Computed values

r2SCAN gives pyrochlore Pb2Eu2O7 an effective valence band density of states (300 K) of 7.3e+20 per cm³, an energy separation to the next valence band of the same spin of 0.00 eV and an E_VBM − E_VBM(opposite spin) of 0.16 eV. r2SCAN+U gives Fe2ScO2(BO3) (space group Pbam, #55) a shear modulus μ of 63.8 GPa, a Young's modulus of 169 GPa, a Poisson's ratio of 0.33, a density ρ of 4.34 g/cm³, a bulk modulus of 159 GPa and a universal anisotropy of 0.88. r2SCAN gives Ag5Zn2In2 (space group P-1, #2) a colour parameter L* of 91, a CIELAB a* of 0.00, a color parameter b* of 1 and a colour coordinate C* (CIELAB) of 1. r2SCAN+rVV10 predicts that Ti4GeTe8 (space group R3m, #160) has a barycentre of the filled part of the Te 5s band referenced to the Fermi energy of -11.33 eV, a number of 5p electrons per tellurium atom in filled states of 4.4 and a barycentre of the filled part of the Te 5p band referenced to the Fermi energy of -2.87 eV. r2SCAN predicts that Co6Zn2CN (space group P4/mmm, #123) has a volume of 10 Å³/atom. r2SCAN predicts that Rh5Ir4Zn (space group P4/mmm, #123) has a colour parameter L* of 90, a CIELAB a* of -1, a color parameter b* of 1 and a colour coordinate C* (CIELAB) of 1. HSE06 gives Sr3CrN3 (space group Cmcm) a computed direct band gap of 1.52 eV. r2SCAN gives WMnPd14 (space group P4/mmm, #123) a W 5d partial density of states at the Fermi level per eV per W atom of 1.00, a Mn 3d partial density of states at the Fermi level per eV per Mn atom of 0.18 and a Pd 4d partial density of states at the Fermi level per eV per Pd atom of 0.75.